DFT results

[r2SCAN] chlorine substituting for copper at the coincidence interface of Al-terminated θ-phase CuAl2(001) with TiN(001), area per solute 0.72 nm², supercell with 1:4 surface cells, rotation angle 0°, in-plane strains in TiN of 0.3% and 0.3% (remark: not checked against measurements; an idealized interface, with no sites tried inside the TiN): free-surface segregation energy from its most stable form, off the lattice sites beside an empty Cu site, in bulk CuAl2 (negative if bound) (solute on the CuAl2 fracture surface) = -3.15 eV